Calculated properties

With r²SCAN+D4, we obtain for Ga$_4$TeSe$_2$S (space group P3m1, #156) a B$_0$ of 30 GPa.
Calculations on Nb3Mo3Co7 (space group R3m) (+1% uniaxial strain along [0001]) with r²SCAN yield an electronic density of states near the Fermi level (within about 0.4 eV) of 1.145 states/eV per atom, an elastic strain energy of 1.613 meV/atom and a σ (uniaxial, tension positive) of 3.977 GPa.
Calculations on Pd$_2$Au (space group Immm, #71) ([100], [010] shear strain component = +2.25%) with EAM (force field) (remark: without LO-TO splitting) yield an ω$_{max}$(Γ) of 167 cm-1.
Calculations on hexagonal diamond elemental silicon (under uniaxial strain of +1% in the [1-100] direction, other dimensions fixed) with LDA yield an elastic strain energy of 1.171 meV/atom and a σ (uniaxial, tension positive) of 1.909 GPa.